{"formula": "Zr2RhPt3Si4", "sg": "P-4m2", "case": "Sc substituting for Zr, 1 in 8", "xc": "r2SCAN+SOC", "remark": "doubtful: it includes the strain energy of another functional's geometry", "ΔE_sub [eV]": -0.26}
{"formula": "Hf₅Ti₂C₇", "sg": "C2/m", "case": "Si_C (site 2 of 4), on 1 of 21 sublattice sites", "xc": "PET-OMat-S (machine-learned potential)", "ΔE_sub [eV]": 3.12}
{"formula": "antiperovskite Y₃SnC", "case": "Cd_Sn, on 1 of 8 sublattice sites", "xc": "MACE-MPA-0 (machine-learned potential)", "ΔE_sub [eV]": 1.47}
{"formula": "scandium dioxide", "sg": "C2/m", "case": "Zr_Sc, on 1 of 8 sublattice sites", "xc": "DFT (r2SCAN)", "remark": "doubtful", "ΔE_sub [eV]": 0.87}
{"formula": "Ti₂V₂GeSi", "sg": "P4mm", "case": "W_V, on 1 of 8 sublattice sites", "xc": "optB86b-vdW", "remark": "doubtful: it includes the strain energy of another functional's geometry", "ΔE_sub [eV]": 0.52}
{"formula": "Ti₂MoPd", "sg": "P4/mmm", "case": "Re_Mo, on 1 of 8 sublattice sites", "xc": "AM05", "remark": "doubtful: it includes the strain energy of another functional's geometry", "ΔE_sub [eV]": -0.60}
{"formula": "dihafnium silicide", "sg": "I4/mcm", "case": "Pt_Hf, on 1 of 16 sublattice sites", "xc": "DFT (r2SCAN)", "ΔE_sub [eV]": 0.83}
{"formula": "copper(I) tetrathiophosphate", "sg": "I-42m", "case": "Si_P, on 1 of 4 sublattice sites", "xc": "DFT-PBEsol", "ΔE_sub [eV]": -1.21}
{"formula": "NbTi₂Si₂C₅", "sg": "P3m1", "case": "Sb_Si (site 1 of 2), on 1 of 8 sublattice sites", "xc": "DFT (r2SCAN)", "ΔE_sub [eV]": 2.79}
{"formula": "AgCu3Al12", "sg": "Fmmm", "case": "Pd substituting for Cu (next to 4 Ag and 8 Al), 1 in 6", "xc": "hybrid DFT (HSE06)", "ΔE_sub [eV]": -1.59}
{"formula": "Ti4MoRu3", "sg": "P4/mmm", "case": "Nb substituting for Ti (next to 8 Ru), 1 in 16", "xc": "MS-PBEl", "remark": "doubtful: it includes the strain energy of another functional's geometry", "ΔE_sub [eV]": 0.78}
{"formula": "ScInGaN₃", "sg": "Cc", "case": "Cd_Sc, on 1 of 6 sublattice sites", "xc": "DFT (r2SCAN)", "ΔE_sub [eV]": 6.07}
{"formula": "LaY₂Sc₃O₉", "sg": "P1", "case": "Ca_Y (site 1 of 2), on 1 of 4 sublattice sites", "xc": "AM05", "remark": "doubtful: it includes the strain energy of another functional's geometry", "ΔE_sub [eV]": 3.55}
{"formula": "chalcopyrite CuGaS2", "sg": "I-42d", "case": "Li substituting for Cu, 1 in 10", "xc": "hybrid DFT (HSE06)", "remark": "doubtful: it includes the strain energy of another functional's geometry", "ΔE_sub [eV]": -1.68}
{"formula": "Ta₂Ru", "sg": "P-3m1", "case": "Au_Ru, on 1 of 12 sublattice sites", "xc": "DFT (LDA)", "remark": "doubtful: it includes the strain energy of another functional's geometry", "ΔE_sub [eV]": 1.49}
{"formula": "TaNiAgAl", "sg": "F-43m", "case": "Au_Ni, on 1 of 8 sublattice sites", "xc": "DFT-PBEsol", "ΔE_sub [eV]": 0.52}